DFT results

| crystal | space group | case | method | remark | result |
|---|---|---|---|---|---|
| SrB2S4 | #14 | Sr-site Li, at the defect's most favorable μ limit | r2SCAN with HSE06 band edges | further charges may be stable | defect formation energy at mid-gap -0.27 eV |
| MgZnSe2 | #33 | H at an interstitial site, at the defect's most favorable μ limit | r2SCAN+rVV10 with HSE06 band edges | - | E_form at the VBM (q = +1) 0.50 eV; E_form at the VBM (q = 0) 2.77 eV; E_form at the VBM (q = -1) 3.90 eV |
| vysotskite (PdS) | #84 | S-site F | HSE06 hybrid DFT | - | (+/0) CTL above the VBM 0.83 eV; (+/0) CTL below the CBM 0.02 eV |
| Sr3W2O9 | #15 | native O interstitial, at the defect's most favorable μ limit | r2SCAN with HSE06 band edges | - | defect formation energy at mid-gap 2.46 eV |
| huntite CaMg3(CO3)4 | - | Mg-site Al, at the defect's most favorable μ limit | r2SCAN with HSE06 band edges | - | E_form at the VBM (q = +1) -2.60 eV; E_form at the VBM (q = 0) 2.98 eV; E_form at the VBM (q = -1) 8.94 eV; E_form at the VBM (q = -2) 15.01 eV; E_form at the VBM (q = -3) 21.28 eV |
| FePtBr6 | #15 | - | r2SCAN+U+rVV10 | - | magnitude of the Fe spin magnetic moment with spin-orbit coupling 3.63 Bohr magnetons |
| ZnBe3Te4 | #215 | native Te interstitial, at the defect's most favorable μ limit | r2SCAN with HSE06 band edges | further charges may be stable | E_form at the VBM (q = +2) 2.84 eV; E_form at the VBM (q = +1) 3.25 eV; E_form at the VBM (q = 0) 3.57 eV; E_form at the VBM (q = -1) 6.03 eV; E_form at the VBM (q = -2) 8.21 eV |
| Ca0.25Ba0.75F2 | #62 | statistically disordered mixed crystal | HSE06 hybrid DFT | - | calculated band gap E_g 8.9 eV |